Simulation summary

monoclinic ZrO2 (#14), complex of a Hf substitutional on Zr and a F interstitial, charge state -1 / r2SCAN / net atomic charge from Bader analysis for one O atom 4.0 Å from the center of the defect -1.35 e / net atomic charge from Bader analysis for one Zr atom 4.5 Å from the center of the defect 2.65 e / net atomic charge from Bader analysis for one O atom 4.9 Å from the center of the defect -1.36 e
bare Mo(110) slab, O atom (bonded to C and Ti) of intact adsorbed Ti(OiPr)4, adsorbate coverage of 0.65 per nm² / r2SCAN on r2SCAN+rVV10 geometries / ground-state Bader charge of O -1.18 e
cubic Y2O3 (#206), complex of a Hf substitutional on Y and the O self-interstitial, q = -1, 6-fold coordinated Y site, host Y–O bond lengths 2.25–2.33 Å / r2SCAN / net atomic charge from Bader analysis for one O atom 3.4 Å from the center of the defect -1.46 e / O Bader charge (mean of 2 atoms, 3.5 Å from defect centre) -1.44 e / Y Bader charge (mean of 2 atoms, 3.7 Å from defect centre) 2.19 e / net atomic charge from Bader analysis for one O atom 5.0 Å from the center of the defect -1.47 e / net atomic charge from Bader analysis for one O atom 5.3 Å from the center of the defect -1.47 e / net atomic charge from Bader analysis for one Y atom 5.4 Å from the center of the defect 2.20 e
α-cristobalite SiO2(101) surface with 4.9 OCH3 groups per nm², O atom (in HO2; bonded to H and O; donating an H bond to O) of reacted O2 (turned into HO2 (with H from the slab, on C)), adsorbate coverage of 0.61 per nm² / r2SCAN on r2SCAN+rVV10 geometries (remark: other products may be lower) / ground-state Bader charge of O -0.65 e